Calculated properties

Compound  Symmetry  System  Theory  Remark  Substitution energy [eV]
TiCr2  Fd-3m  Na substituting for Ti, 1 in 8  GGA-PBEsol  -  4.9
ZrTi7N8  Cmmm  S substituting for N (site 1 of 3), 1 in 16  HSE  doubtful: it includes the strain energy of another functional's geometry  2.4
hexagonal CaMgAl  P-62m, No. 189  Ge atom occupying an Al lattice site (next to 6 Ca and 3 Mg), 1 out of 9  PET-OMat-S (machine-learned potential)  -  -1.2
zircon-type ScVO<sub>4</sub>  -  Se atom occupying a vanadium lattice site, 1 out of 6  r²SCAN  -  8.4